## non-crystalline In-Ga oxide of metal composition In:Ga = 1:5, In atom (bonded to 5 O and 1 H; to 6 O without the defect; 2.07 Å from the defect) at an O vacancy holding one H (charge +1; as H on metal; the missing O was bonded to 1 In and 2 Ga; nearest metals Ga at 1.6 Å, In at 2.3 Å, Ga at 2.7 Å, Ga at 2.9 Å and Ga at 3.2 Å)
LAK on r2SCAN geometries results
remark: such values missed their lab check, which had only other elements; a learned potential made the glass; includes a lasting rearrangement of the glass
¹¹⁵In NMR quadrupolar coupling parameter C_Q: 82 MHz

## amorphous In-Ga-Zn-O (In:Ga:Zn = 2:3:1), In atom (bonded to 6 O; 3.71 Å from the defect) at an O vacancy (charge 0; the missing O was bonded to 1 In and 2 Ga; nearest metals In at 1.6 Å, Ga at 1.8 Å, Ga at 2.1 Å, In at 2.9 Å and In at 3.6 Å)
r2SCAN meta-GGA results
remark: such values missed their lab check, which had only other elements; a learned potential made the glass
¹¹⁵In NMR quadrupolar coupling parameter C_Q: -180 MHz
asymmetry ηQ of the quadrupole coupling tensor: 0.07

## non-crystalline In-Ga oxide of metal composition In:Ga = 2:1, In atom (bonded to 5 O; 3.25 Å from the defect) at an O vacancy holding one H (charge -1; as H on metal; the missing O was bonded to 1 In and 2 Ga; nearest metals In at 1.7 Å, Ga at 1.9 Å, Ga at 2.4 Å, In at 3.2 Å and Ga at 3.4 Å)
HSE06 on r2SCAN geometries results
remark: such values missed their lab check, which had only other elements; a learned potential made the glass; it may ionize in a larger cell; metals trap two of the electrons, and in HSE06 such forms are almost never as stable as charge +1
¹¹⁵In NMR quadrupolar coupling parameter C_Q: -184 MHz

## non-crystalline In2O3, In atom (bonded to 6 O; 3.94 Å from the defect) at interstitial H (charge -1; as a hydroxyl; nearest metals In at 2.5 Å, In at 2.6 Å, In at 2.7 Å, In at 2.9 Å and In at 3.0 Å)
r2SCAN meta-GGA results
remark: such values missed their lab check, which had only other elements; a learned potential made the glass; it may ionize in a larger cell; metals trap two of the electrons, and in HSE06 such forms are almost never as stable as charge +1; the sign means little, as η is near 1
¹¹⁵In NMR quadrupolar coupling parameter C_Q: -140 MHz
asymmetry ηQ of the quadrupole coupling tensor: 0.90

## non-crystalline In-Zn oxide of metal composition In:Zn = 2:1, In atom (bonded to 6 O; to 5 O without the defect; 2.60 Å from the defect) at interstitial H (charge -1; as a hydroxyl; nearest metals Zn at 2.5 Å, In at 2.6 Å, In at 2.6 Å, Zn at 2.7 Å and In at 2.9 Å)
LAK on r2SCAN geometries results
remark: such values missed their lab check, which had only other elements; a learned potential made the glass; it may ionize in a larger cell; metals trap two of the electrons, and in HSE06 such forms are almost never as stable as charge +1; includes a lasting rearrangement of the glass
¹¹⁵In NMR quadrupolar coupling parameter C_Q: -52 MHz

## amorphous In-Ga oxide (In:Ga = 1:2), In atom (bonded to 6 O at 2.03 to 2.30 Å), defect-free, quenched sample 4
r2SCAN meta-GGA results
remark: such values missed their lab check, which had only other elements; a learned potential made the glass
¹¹⁵In NMR quadrupolar coupling parameter C_Q: 217 MHz
asymmetry ηQ of the quadrupole coupling tensor: 0.68

## non-crystalline In-Zn oxide of metal composition In:Zn = 5:1, In atom (bonded to 6 O at 2.11 to 2.38 Å), defect-free, quenched sample 7
r2SCAN meta-GGA results
remark: such values missed their lab check, which had only other elements; a learned potential made the glass
¹¹⁵In NMR quadrupolar coupling parameter C_Q: -218 MHz
asymmetry ηQ of the quadrupole coupling tensor: 0.24

## non-crystalline In-Zn oxide of metal composition In:Zn = 1:3, In atom (bonded to 5 O; to 6 O without the defect; 2.38 Å from the defect) at an O vacancy holding one H (charge +1; as H on metal; the missing O was bonded to 1 In and 3 Zn; nearest metals Zn at 2.0 Å, Zn at 2.1 Å, In at 2.4 Å, Zn at 2.8 Å and Zn at 3.4 Å)
HSE06 on r2SCAN geometries results
remark: such values missed their lab check, which had only other elements; a learned potential made the glass
¹¹⁵In NMR quadrupolar coupling parameter C_Q: -346 MHz